Simulation summary

a Ga2In3AsSb4(010) slab (Cm, No. 8) (4.4 Å thick film) was studied in r²SCAN, where its mean distance to the closest neighbouring atom equals 2.600 angstrom, its z_max − z_min of the slab's atomic positions equals 3.335 angstrom and its minimum nearest-neighbour distance equals 2.435 angstrom.

AlCoRuHf (F-43m, No. 216) was studied in HISS, where its theoretical minimum direct energy gap equals 0.841 eV.

Within r²SCAN+D3(BJ), a 2D form of Pt2SSe3 (Pm, No. 6) (1-layer-thick film) is found to have a theoretical minimum direct energy gap of 1.664 eV.

Hg2CdMg5Se8 (Cm, No. 8) was studied in HSE, where its mean Cd–neighbor distance (4 nearest neighbors) equals 2.658 angstrom and its mean Mg–neighbor distance (4 nearest neighbors) equals 2.588 angstrom.

Ge substituting for Si (Ge_Si) in Ni3Mn2Si (P63/mmc, No. 194) (on 1 of 6 sublattice sites) was studied in r²SCAN, where its D(E) averaged from about 0.4 eV below to about 0.4 eV above EF equals 0.467 states/eV per atom, its spin polarisation of the electronic states near the Fermi level equals -9.80 %, its total spin moment ms of the cell equals 52.87 μ_B and its largest on-site spin moment equals 3.965 μ_B.

A neutral Ge vacancy (site 3 of 4) in Ge2Si3C2 (Cm) (42-atom cell) was studied in DFT-LDA, where its D(E) averaged from about 0.4 eV below to about 0.4 eV above EF equals 0.221 states/eV per atom.

A thin (10-10)-oriented layer of Bi2Ti6P (ca. 12 Å thick, in the ordered crystal's own setting) was studied in r²SCAN, where its work function equals 3.99 eV.

A neutral Ca-on-Mn antisite (Ca_Mn) in WMnCa2N4 (Pmn21, No. 31) (pure-element reservoirs, 32-atom supercell) was studied in GGA-PBEsol, where its ΔEf equals -2.24 eV.

Within HSE, the (001) surface of MgScZr (P4/nmm) (13.4 Å film) (remark: doubtful: it includes the strain energy of another functional's geometry) is found to have a γ_surf of 1.60 J/m^2.

Within r²SCAN, Sn4Si2Ge5N (Cm) (close pair) (remark: doubtful: the cells may differ in a second way, such as a distortion that only some of them made, so their differences needn't come from the stated change) is found to have an E(pair) − E(isolated defects) of -1.406 eV.

The (001) surface of Ti2Au (I4/mmm) (16.7 Å film) was studied in vdW-DF-cx, where its D(E) averaged from about 0.2 eV below to about 0.2 eV above EF equals 1.190 states/eV per atom.

Within r²SCAN, Mo substituting for Ti (Mo_Ti) in LiNbO3-type zinc metatitanate (on 1 of 8 sublattice sites) (remark: doubtful: two programs disagree under PBEsol) is found to have a largest on-site spin moment of 1.568 μ_B.

AuCrF6 (R-3, No. 148) was studied in r²SCAN, where its lattice constant a equals 4.981 angstrom and its c-axis lattice parameter equals 13.97 angstrom.

Within r²SCAN, Ir substituting for Co (Ir_Co) in CoFe6Ge (P4/mmm, No. 123) (on 1 of 4 sublattice sites) is found to have a D(E) averaged from about 0.4 eV below to about 0.4 eV above EF of 0.551 states/eV per atom, a spin polarisation of the electronic states near the Fermi level of -38.84 %, a total spin moment ms of the cell of 70.6 μ_B and a largest on-site spin moment of 2.834 μ_B.

A neutral Ta vacancy (V_Ta) in Ru6WTa (P4/mmm, No. 123) (supercell size: 32 atoms) was studied in r²SCAN, where its mean outward NN displacement Δr around the defect equals -0.060 angstrom and its maximum host-atom displacement equals 0.152 angstrom.

Nb3CN2 (P21, No. 4) was studied in HSE, where its theoretical bandgap equals 0.00 eV.